First-principles data

crystal & case & method & remark & Cl 2p3/2 binding energy (referenced to the vacuum level of the adsorbate-free surface, calibrated to one measured line) [eV] \\
\hline
bare, unpassivated (001) surface of the monoclinic polymorph of HfO2 & Cl atom (bonded to Hf, and to 2 Hf of the surface) of intact adsorbed HfCl4, 0.95 nm⁻² coverage & HSE06 ΔSCF on r²SCAN+rVV10 geometries & its lab check passed, but had no case like this; the surface is metastable, as it has a lower form; partly dissociated, with a bond stretched by over 18%; a bond of the surface opens & 205.04 \\